Calculated properties

1. BaPdO3 in C2/m: vdW-DF-cx hole effective mass (harmonic mean over directions) 2.270 m_e
2. trigonal BaTaSbO6 in P312: GGA-PBEsol hole effective mass (harmonic mean over directions) 1.907 m_e, G_H 38.38 GPa, Hill Young's modulus E_H 101.0 GPa, highest Γ-point phonon frequency of the simulation cell 718.9 cm⁻¹, ΔH_mix relative to BaTa2O6 (P-31m) and BaSb2O6 (P-31m) 35.11 meV atom⁻¹, Poisson's ratio (Voigt–Reuss–Hill average) 0.316
3. monoclinic Ir2BiSbSe2 in P21: GGA-PBEsol hole effective mass (harmonic mean over directions) 0.348 m_e, median photon energy hν for optical transitions 2.888 eV, ΔH_mix relative to IrBiSe (P213) and IrSbSe (P213) 5.652 meV atom⁻¹
4. InSe (indium monoselenide), two-dimensional crystal: vdW-DF-C09 (remark: doubtful) hole effective mass (harmonic mean over directions) 4.308 m_e
5. monoclinic Cu2MgZnP4O14 in C2: BEEF-vdW (remark: doubtful: the gap is so narrow that the bands may be inverted) hole effective mass (harmonic mean over directions) 2.035 m_e
6. monoclinic Ga5AlP4As2 in Cm: optB88-vdW hole effective mass (harmonic mean over directions) 0.189 m_e
7. Ga3PAsSb in Cmc21: DFT-LDA hole effective mass (harmonic mean over directions) 0.088 m_e
8. monoclinic ScSb3Se4Te2 in Pm: MVS hole effective mass (harmonic mean over directions) 0.267 m_e
9. tetragonal Mg2Zn3Se5 in I-4m2: r²SCAN+D3(BJ)-ATM hole effective mass (harmonic mean over directions) 0.397 m_e
10. triclinic Bi4O7 in P-1: TPSS (remark: doubtful) hole effective mass (harmonic mean over directions) 1.963 m_e
11. Zn2MnNbO6 in P1: GGA-PBEsol hole effective mass (harmonic mean over directions) 1.337 m_e, G_H 68.97 GPa, Hill Young's modulus E_H 181.4 GPa, largest local magnetic moment (spin contribution) 3.231 Bohr magnetons, Poisson's ratio (Voigt–Reuss–Hill average) 0.315, polycrystalline longitudinal sound velocity 6.593 km/s
12. tetragonal PH4Br (phosphonium bromide) in P4/nmm: PBEsol+D3(BJ) hole effective mass (harmonic mean over directions) 2.307 m_e
13. rhombohedral ZrBrCl in R3m, two-dimensional crystal, 1 ML: r2SCAN meta-GGA hole effective mass (harmonic mean over directions) 0.451 m_e
14. BiSb3Se4Te2 in Cm: r²SCAN+D3(BJ)-ATM hole effective mass (harmonic mean over directions) 0.580 m_e
15. CdHg2S3 in Imm2: r²SCAN+SOC hole effective mass (harmonic mean over directions) 0.146 m_e
16. Zn3V2O8 in R-3m: r²SCAN+D3(BJ)-ATM hole effective mass (harmonic mean over directions) 1.363 m_e, highest Γ-point phonon frequency of the simulation cell 861.2 cm⁻¹
17. triclinic Mg3CdAsSe2I in P1: r2SCAN meta-GGA (remark: doubtful) hole effective mass (harmonic mean over directions) 0.647 m_e
18. triclinic Sn3GeRuP4 in P1: GGA-PBEsol hole effective mass (harmonic mean over directions) 0.817 m_e, ΔH_mix relative to Ge4RuP4 (P1) and Sn4RuP4 (P1) 21.87 meV atom⁻¹
19. rhombohedral InSbO3 in R-3, two-dimensional crystal, N = 2 layers: r²SCAN+D3(BJ) hole effective mass (harmonic mean over directions) 2.052 m_e
20. trigonal BeCdHgS3 in P3m1: GGA-PBEsol hole effective mass (harmonic mean over directions) 0.327 m_e, G_H 19.95 GPa, Hill Young's modulus E_H 54.35 GPa, C11 82.79 GPa, C12 48.23 GPa
21. Sc5AgSe6S2 in R3m: r2SCAN meta-GGA hole effective mass (harmonic mean over directions) 1.143 m_e, ΔH_mix relative to Sc5AgS8 (F-43m) and Sc5AgSe8 (F-43m) 3.136 meV atom⁻¹
22. orthorhombic In2Ga3PAs4 in Imm2: HLE16 hole effective mass (harmonic mean over directions) 0.103 m_e
23. rhombohedral Na5LiO6 in R32: r2SCAN meta-GGA hole effective mass (harmonic mean over directions) 2.890 m_e
24. Ge2Bi2Se5 in Cm: TM hole effective mass (harmonic mean over directions) 0.376 m_e
25. monoclinic SrCaSCl2 in P2/m: DFT-LDA hole effective mass (harmonic mean over directions) 0.970 m_e
26. monoclinic BaCaAuO2Cl in P2/m: r²SCAN+D3(BJ) hole effective mass (harmonic mean over directions) 2.831 m_e, highest Γ-point phonon frequency of the simulation cell 608.7 cm⁻¹, ΔH_mix relative to Ba2AuO2Cl (R-3m) and Ca2AuO2Cl (R-3m) 36.59 meV atom⁻¹
27. NaMg2AlS4 in I-42m: r2SCAN meta-GGA (remark: doubtful) hole effective mass (harmonic mean over directions) 1.897 m_e
28. rhombohedral Na2LiWO3F3 in R3: GGA-PBEsol (remark: doubtful) hole effective mass (harmonic mean over directions) 5.936 m_e
29. tetragonal Cu3Sc3SiSe8 in P-4: r2SCAN meta-GGA (remark: doubtful) hole effective mass (harmonic mean over directions) 3.663 m_e
30. tetragonal GeScGaTe4 in I-4: HSE06 hybrid DFT hole effective mass (harmonic mean over directions) 0.566 m_e
31. monoclinic Cd4IBr7 in Pm: r²SCAN+D3(BJ) (remark: doubtful) hole effective mass (harmonic mean over directions) 0.818 m_e
32. beta-silicon nitride: GGA-PBEsol hole effective mass (harmonic mean over directions) 1.004 m_e